Simulation summary

formula  symmetry  case  theory  remark  result  expt.
In₂PS  P4/mmm  -  r2SCAN  -  volume 21.2 Å³ per atom  -
HgLi₂SiTe₄  I-42m  temperature: 600, bands: hse06, carriers: electrons, doping: 19  AMSET without the carriers' screening of phonons (r²SCAN's bands fitted to HSE06's, with spin-orbit coupling)  -  mobility of electrons at 600 K by AMSET 61 cm²/(V s); mobility of electrons at 600 K by AMSET along the second-best axis 72 cm²/(V s); share of polar phonons in the pure crystal's scattering of electrons at 600 K 91 %; rate at which polar phonons scatter electrons in the pure crystal at 600 K 122.4 per ps; mobility with 10¹⁹ electrons per cm³ at 600 K by AMSET 55 cm²/(V s); conductivity with 10¹⁹ electrons per cm³ at 600 K by AMSET 87 S/cm  -
MoO₃ (molybdic anhydride)  C2/m  -  r²SCAN+rVV10  -  theoretical band gap 3.19 eV  MoO3 (α): band gap = 3.0 eV (approximate, reported values vary from 2.7 to 3.2 eV)
titanium telluride TiTe₅  Cmcm  -  rev-vdW-DF2  -  theoretical band gap 0.00 eV  -
ILi₅Te₄  I4/mmm  (112) facet  r²SCAN+rVV10  perhaps lowered by a distortion  surface energy 0.01 J/m²  -
As₃Sc₅Te₂  R-3m  -  r2SCAN  -  volume 22.4 Å³ per atom  -
Ti7Pd9Sb9  C2  -  r2SCAN  -  formation energy -0.53 eV per atom  -
copper mercury aluminum telluride CuHg₂AlTe₄  Pmn2₁  temperature: 300, bands: hse06, carriers: electrons, doping: 19  perturbation theory (r²SCAN)  -  electronic permittivity, as AMSET was given it 10.9  -
B₆Nb₄P₂Sc  P-6m2  -  r2SCAN  -  bulk modulus 236 GPa  -
palladium gold hydride PdAu₃H  P4/nmm  start: PBEsol  G0W0@PBEsol  -  lifetime of electrons at 2 eV by G0W0 from PBEsol 12.9 fs; inelastic mean free path of electrons at 2 eV by G0W0 from PBEsol 14.9 nm; lifetime of holes at 2 eV by G0W0 from PBEsol 16.1 fs; inelastic mean free path of holes at 2 eV by G0W0 from PBEsol 3.8 nm; inelastic mean free path of electrons at 5 eV by G0W0 from PBEsol 3.1 nm  -
gallium aluminum oxide Ga₅Al₇O₁₆  P6₃/mmc  -  r2SCAN  -  density 4.39 g/cm³; cohesive energy 5.75 eV/atom  -
bixbyite yttrium sesquioxide  -  -  an optimally tuned hybrid (PBE-based, with a spin-orbit correction)  -  theoretical excess of the least direct gap over the band gap, by the optimally tuned hybrid 0.02 eV  -
Ge₃P₄  I-42m  -  r2SCAN  -  bulk modulus 58 GPa  -
As₂La₄O₄S₅  P1  -  DD-RSH-CAM with spin-orbit coupling  -  theoretical band gap 2.28 eV  -
Br₂FSc  Immm  -  vdW-DF-cx  -  density 3.74 g/cm³; energy above competing phases 10 meV/atom  -
NNaSi  R3m  (10-11) facet  r²SCAN+rVV10  may be polar  surface energy 1.13 J/m²  -
lanthanum copper oxide La₈Cu₇O₁₉  P-1  -  r²SCAN+U  -  theoretical band gap 1.21 eV  -
FeCoNi2  Pmmn  -  r2SCAN  -  volume 10.8 Å³ per atom  -
bismuth copper iodide Bi₂CuI₇  P1  -  r²SCAN+rVV10  -  volume 39.3 Å³ per atom  -
potassium germanide K₃Ge  P1  -  r2SCAN  -  net magnetic moment 0.00 μB per atom  -
BaInTeI  R3m  -  r²SCAN+rVV10  -  formation energy -1.29 eV per atom  -
strontium manganese oxide Sr₄Mn₃O₁₀  Cmce  (010) facet  r²SCAN+U  -  surface energy 0.88 J/m²  -
vanadium rhodium nitride V₃RhN  Pm-3m  -  r2SCAN  -  share of sunlight that a flat surface absorbs 37 %; transmittance of daylight through a film 10 nm thick 17 %; plasmonic quality −ε1/ε2 at 633 nm 0.09; reflectance at 633 nm 61 %; mean ε2 of the transitions between bands from 800 to 2500 nm 48.7; mean absorption of a small sphere in water from 700 to 1350 nm 3.6 μm² per μm³  -
As₄BeMgSi₂  I-4  -  G0W0@r²SCAN (with r²SCAN's spin-orbit coupling added)  -  theoretical least direct gap by G0W0 with spin-orbit coupling 1.98 eV; theoretical excess of the least direct gap over the band gap by G0W0 with spin-orbit coupling 0.00 eV  -